KScSi$_2$O$_6$ [C2/c, monoclinic]; r²SCAN; net magnetic moment μ: 0.00 μB/atom
YMoO$_3$ [Pnma, orthorhombic], temperature: 300; Boltzmann equation in the hybrid HSE06; average phonon linewidth-to-frequency ratio at 300 K from the Boltzmann transport equation with HSE06: 4.35 %; κ$_C$/(κ$_P$ + κ$_C$) at 300 K (phonon BTE, HSE06): 22.51 %
FeSeO$_4$ [Cmcm, orthorhombic]; r2SCAN+U; average volume per atom: 12.6 Å³/atom
YIn$_5$ [Cmmm, orthorhombic]; r²SCAN; average volume per atom: 25.2 Å³/atom
Fe$_5$GeB$_2$ [I4/mcm, tetragonal]; r²SCAN; density: 7.55 g/cm^3; ΔE vs. competing phases: 37 meV atom⁻¹; cohesive energy: 5.11 eV atom⁻¹; DOS at the Fermi level: 0.47 per eV per atom
Gd$_2$Cu$_2$Sn [Cmmm, orthorhombic]; r²SCAN; bulk modulus K: 76 GPa
LaAu$_2$Zn$_3$ [P6/mmm, hexagonal]; r²SCAN; density: 10.53 g/cm^3; ΔE vs. competing phases: 5 meV atom⁻¹; cohesive energy: 3.07 eV atom⁻¹; DOS at the Fermi level: 0.52 per eV per atom
Al$_4$C$_2$SeS [I$\bar{4}$, tetragonal]; Meep, on r2SCAN with the gap of HSE06; wire-grid extinction ratio (ER) at λ = 193 nm: 29.1 dB; WGP transmission T (λ = 193 nm): 30 %
BaAuIn$_2$Sn [I4mm, tetragonal]; r2SCAN+rVV10; density: 8.23 g/cm^3; ΔE vs. competing phases: -26 meV atom⁻¹; cohesive energy: 3.60 eV atom⁻¹; DOS at the Fermi level: 0.33 per eV per atom
Hf$_4$BN$_3$ [Pm$\bar{3}$m, cubic]; r2SCAN, with independent particles; film extinction coefficient at 365 nm: 1.41; real part of the film's complex refractive index at 365 nm: 2.06
pyroxene NaGe$_2$VO$_6$; r²SCAN; density: 4.53 g/cm^3; ΔE vs. competing phases: -3 meV atom⁻¹; cohesive energy: 5.15 eV atom⁻¹
full-Heusler Pd$_2$MnSb; r²SCAN; photon-energy span of the hyperbolic band: 0.00 eV; chroma C*: 5.4; L*: 74; a* (redness/greenness): -5; CIELAB yellow-blue coordinate b*: 1; minimum principal-axis plasma energy ħω_p,min: 5.24 eV
Sr$_2$P [Fd$\bar{3}$m, cubic]; r²SCAN; bulk modulus K: 20 GPa
CrTa2O6 [P21/c], temperature: 300; r2SCAN+U; r2SCAN+U BTE 4ph share of heat-carrying phonon scattering at T = 300 K: 9.0 %; phonon mean free path at 50% cumulative lattice thermal conductivity at 300 K (BTE, r2SCAN+U): 12.1 nm
Hf$_3$CSb [Cmcm, orthorhombic]; isotropic Eliashberg theory in r2SCAN; isotropic Migdal–Eliashberg critical temperature: 0.3 K
stannite-type CuZn$_2$GaSe$_4$(110); r2SCAN+rVV10; surface energy per unit area: 0.57 J m⁻²
Ta2V2C3 [C2/m]; r²SCAN; average volume per atom: 11.3 Å³/atom
Pb4HfTi3O12 [I4mm]; HSE06; calculated bandgap energy: 3.43 eV
Sc$_4$Ti$_3$O$_{12}$ [P$\bar{1}$, triclinic]; r²SCAN; enthalpy of formation: -3.61 eV atom⁻¹
TlFe$_2$Cl$_6$ [P$\bar{3}$1m, trigonal]; r²SCAN (remark: the magnetic order is undecided); highest magnetic moment on any atom: 3.80 μ_B; saturation magnetic polarisation J$_s$: 0.00 T
CdZn2S3 [Cc]; Boltzmann equation in r2SCAN; ratio of coherence conductivity κ$_c$ to total lattice thermal conductivity κ$_L$ at 300 K (BTE with the r2SCAN functional): 1.00 %; ratio of maximum to minimum directional lattice thermal conductivity at 300 K from the Boltzmann transport equation with the r2SCAN functional: 1.15; r2SCAN BTE phonon thermal conductivity κ$_{ph}$ in the direction of poorest heat conduction at 300 K: 9.73 W/m-K; average phonon linewidth-to-frequency ratio at 300 K from the Boltzmann transport equation with r2SCAN: 1.40 %; r2SCAN direction-averaged lattice thermal conductivity κ$_L$ at 300 K: 10.4 W/m-K
Na3Co2SbO6 [C2/m]; r2SCAN+U; shear modulus G: 66 GPa; Young's modulus: 166 GPa
xenotime-type LuAsO$_4$; HSE06; calculated min. direct gap: 6.03 eV; calculated electronic band gap E$_g$ with SOC included: 6.03 eV; density: 6.86 g/cm^3; ΔE vs. competing phases: -185 meV atom⁻¹
ScTiN$_2$ [C2/m, monoclinic], spin-orbit: if heavy; r²SCAN; logarithmic moment ω$_{log}$ of the Eliashberg spectral function at the r2SCAN level, after any spin-orbit correction: 39.0 meV; clean-limit λ$_L$ (r2SCAN, SOC-corrected where applicable): 46 nm; r2SCAN superconducting coherence length in the clean limit, including any spin-orbit correction: 442 nm; relative width of the superconducting gap distribution on the Fermi surface in r2SCAN, with any spin-orbit coupling correction: 88 %; λ × mean-squared phonon energy from r2SCAN (SOC correction included, if any): 943 meV²